DFT results

According to r²SCAN, BaSr2SiO5 [Fmmm] has a volume per atom of 15.2 Å^3/atom.